DFT results

Sn replacing Ge (SnGe) (site 1 of 2) in germanium disulfide (GeS2) (Fdd2, orthorhombic) (1 in 12) was studied in DFT (r2SCAN) (remark: doubtful: it relaxed to a cell whose proportions differ from the given one's by over 8%), where its substitution energy equals -0.03 eV. The (010) surface of YScN2 (yttrium scandium nitride) (C2/m, monoclinic) (9.9 Å film) was studied in HSE03, where its calculated minimum direct energy gap equals 1.551 eV. Within DFT (PBEsol), InSc2AlO6 (indium scandium aluminum oxide) (Cm, monoclinic) is found to have a hole effective mass mh* harmonically averaged over directions of 3.144 m0. Bi replacing W (BiW) in WMo3Se7Te (P3m1, trigonal) (1 in 4) was studied in DSH, where its largest atomic spin magnetic moment equals 0.271 μB. Nb replacing Sc (NbSc) in ScCu5Sn2 intermetallic (P4/mmm, tetragonal) (1 in 4) was studied in r2SCAN+SOC, where its density of states within about 0.4 eV of the Fermi energy equals 0.291 states/eV per atom. S substituting for Br in HfVBr6 (P-31m) (1 in 18) was studied in r2SCAN0 (remark: doubtful: the run may have ended in a false, metastable or unconverged electronic or spin state), where its calculated largest gap near EF equals 2.426 eV, its calculated HOMO-LUMO gap equals 2.426 eV, its M_tot per cell equals 6 μB and its largest atomic spin magnetic moment equals 2.622 μB. Within vdW-DF2, the (110) surface of LaPdSi (I41md) (12.0 Å film) is found to have a work function of 3.44 eV. Within DFT (r2SCAN), the neutral H interstitial (H_i) in BaLa2Pt intermetallic (R-3m, rhombohedral) (28-atom cell) is found to have a density of states within about 0.4 eV of the Fermi energy of 1.353 states/eV per atom. Zr2Cu3Ga intermetallic (Fmmm, orthorhombic) was studied in PET-OMat-S (machine-learned potential), where its heat of formation equals -0.28 eV per atom. Within DFT (LDA), NbSnS2Se2 (C2/m, monoclinic) is found to have a density of states within about 0.4 eV of the Fermi energy of 0.304 states/eV per atom. Within OFR2, Hg replacing In (HgIn) in Mg3La3AuIn2 intermetallic (P31m, trigonal) (1 in 12) is found to have a density of states within about 0.4 eV of the Fermi energy of 0.855 states/eV per atom. Within DFT (PBEsol), MgSc2Mn intermetallic (P4/mmm, tetragonal) (remark: without LO-TO splitting) is found to have a maximum zone-center phonon frequency (no LO-TO splitting) of 268 cm⁻¹. Within OFR2, the neutral Li interstitial (Li_i) in Ge2Si (P-3m1, trigonal) (24-atom cell) is found to have a calculated largest gap near EF of 0.550 eV and a calculated HOMO-LUMO gap of 0.000 eV. CsLaIn2I6 (cesium lanthanum indium iodide) (R3, rhombohedral) was studied in PET-OMat-S (machine-learned potential), where its heat of formation equals -1.25 eV per atom. LaRu2Al2B (lanthanum ruthenium aluminum boride) (P4/mmm, tetragonal) was studied in DFT (r2SCAN), where its density of states within about 0.4 eV of the Fermi energy equals 0.371 states/eV per atom. Within WC, the (11-20) surface of LiCaSn intermetallic (P-6m2, hexagonal) (7.3 Å film) is found to have a work function of 3.02 eV.